Calculated properties

compound, symmetry, theory, remark, electron effective mass [m₀]
In1 S3 Sb1, No. 12, rVV10, -, 0.42
Pb3CdSnTe5, R3m, PBEsol, doubtful: the gap is so narrow that the bands may be inverted, 0.12
Ba2La2O2SeS2, C2/m, TM, -, 0.68
Br1 Cl1 I4 Lu2, No. 6, r2SCAN+D3(BJ), -, 0.84
As1 Be1 P1 Sn1, No. 24, LDA, -, 0.29
Mg1 Pb4 Se4 Te1, No. 87, LDA, -, 0.17
As1 Cu1 Rb5 Sb1, No. 160, PBEsol, -, 0.18
Ba2 Br6 Sr1, No. 189, PBEsol, -, 0.51
Ag1 Al2 Cu1 S4, No. 82, LDA, -, 0.20
Cd1 Pb1 S2 Sn4 Te4, No. 8, PBEsol, doubtful: the gap is so narrow that the bands may be inverted, 0.16
Cs1 Li1 S1, No. 187, PBEsol+D3, -, 0.39
C4 Hf1 Si3, No. 160, LAK, -, 0.78
Au1 In1 Se2, No. 5, PBEsol, doubtful, 0.25
Pb1 Se1 Te1 Zn1, No. 9, HSE06, doubtful: this method may have relaxed the cell to another structure than the given one, 0.30
Bi1 K2 Li1, No. 63, WC, -, 0.10
As2 Ca1 Mg1 Na2, No. 115, PBEsol, -, 0.14